r2SCAN run on Ti₆IrPd (#139) finished: states at the Fermi level per eV per atom of its element (Ti 3d) = 1.11, states at the Fermi level per eV per atom of its element (Ir 5d) = 0.27, states at the Fermi level per eV per atom of its element (Pd 4d) = 0.19
r2SCAN run on Sc₂Rh₃Ir₃B₄ (#10) finished: mean Bader charge (Sc) = 1.58 e, mean Bader charge (Rh) = -0.43 e, mean Bader charge (Ir) = -0.69 e, mean Bader charge (B) = 0.05 e
r2SCAN+rVV10 run on RbIrSe₂ (#164) finished: nearest neighbours (Ir–Se) = 2.53 Å, nearest neighbours (Rb–Se) = 3.37 Å
r2SCAN+rVV10 run on Sc₅Te₆ (#12) finished: interband ε2 (3 eV) = 7.1, interband ε2 (5 eV) = 7.8
r2SCAN with spin–orbit coupling run on Li₄ZnCl₆ (#9) finished: r2SCAN gap with the coupling = 5.69 eV
r2SCAN run on Ti₄Ru₅Zn (#123) finished: elastic constant (C11) = 416 GPa, elastic constant (C12) = 132 GPa, elastic constant (C13) = 131 GPa, elastic constant (C33) = 380 GPa, elastic constant (C44) = 86.4 GPa, elastic constant (C66) = 104 GPa
r2SCAN+rVV10 run on C₁₉H₁₅FeNO₃ (#2) finished: energy above hull = 317 meV/atom, cohesive energy = 5.15 eV/atom, density = 1.65 g/cm³
r2SCAN run on CaLaNi₂Sb₂ (#194) finished: field gradient Vzz (Ca) = -0.62 ×10²¹ V/m², field gradient's asymmetry (Ca) = 0.00, quadrupole coupling size (Ca) = 0.611 MHz, highest NQR line (Ca) = 0.131 MHz, field gradient Vzz (La) = -4.06 ×10²¹ V/m², field gradient's asymmetry (La) = 0.00